Computed values

S on the O site paired with a H interstitial defect in monoclinic HfO₂ (No. 14) (charge 0, spin 1/2, on the O site with 3 Hf at a mean 2.08 Å, about C1 symmetry, nucleus: O with 3 Hf at 2.05 to 2.13 Å and 1 H at 2.20 Å, 2.2 Å from the atom with the most spin) was studied in r2SCAN on HSE06 geometries (remark: this charge is never the stable one), where its quadrupolar coupling constant χ of oxygen-17 equals 0.94 MHz and its net spin within the atom's Voronoi cell equals 0.042 electrons.